Computed values

At the r²SCAN+rVV10 level, F1 O2 Pa1 (P21/c, no. 14) shows a ΔH_f of -3.90 eV/atom.
According to r2SCAN meta-GGA, K2CdZnF6 (potassium cadmium zinc fluoride) (Fm-3m, no. 225) has an E_hull (compound itself excluded from the hull) of 10 meV/atom.
According to r2SCAN meta-GGA, intermetallic Th2Re3Mn (P63/mmc, no. 194) has a cell volume per atom of 19.7 Å3/atom.
When HgI2 (tetragonal, P42/nmc) is measured, the band gap is 2.15 eV. According to HSE06 hybrid DFT, HgI2 (mercury iodide) (Pa-3, no. 205) has a calculated lowest direct bandgap of 2.78 eV.
According to r²SCAN+U, Ni2CoCl6 (nickel cobalt chloride) (P-31m, no. 162) has a largest atomic magnetic moment of 2.67 μB, a net magnetization of 0.00 T and an energetic preference for ferromagnetism over the lowest-lying alternative ordering of 0.0 meV per magnetic atom.
At the the RPA on the volume (on PBEsol's orbitals) level, Na3 O4 P1 (I-42d, no. 122) shows a V_0 (RPA) of 11.84 Å3/atom.
According to r2SCAN meta-GGA, CaSn2Cl6 (Amm2) has a net magnetic moment μ of 0.00 Bohr magnetons per atom.
At the HSE06 hybrid DFT level, F2 O12 Pb3 Si2 W1 Zn3 (P321, no. 150) shows a net magnetic moment μ of 0.00 Bohr magnetons per atom.